First-principles data

When Al₃AsSb₂ (P3m1, no. 156) (at 0.5 GPa) is calculated with MS-PBEl, the atomic volume is 28 A^3/atom.